Computed values

- C24H23NO5S (P1, no. 1): r2SCAN+rVV10 NN H–O separation 0.98 Å, NN H–N separation 1.02 Å, NN C–H separation 1.08 Å, NN C–O separation 1.21 Å, shortest C–C distance 1.37 Å, NN C–S separation 1.71 Å
- Y5O4(SeO3)2Cl3 (C2/m): r²SCAN theoretical energy band gap 4.36 eV
- Cu2Cr3AsS8 (R-3m): r²SCAN EFG Vzz (Cu) -0.16 ×10²¹ V/m², asymmetry parameter of the electric field gradient at Cu 0.00, Cu quadrupolar coupling magnitude 0.829 MHz, Cu NQR frequency ν_NQR (highest line) 0.415 MHz, EFG Vzz (Cr) -1.13 ×10²¹ V/m², asymmetry parameter of the electric field gradient at Cr 0.32
- FrLi(NH2)2 (P6222): HSE06 theoretical energy band gap 3.19 eV